Compound, Symmetry, System, Method, E_surf [J/m^2]
MgZnSnO4, Imma, (121) surface, r²SCAN, 1.58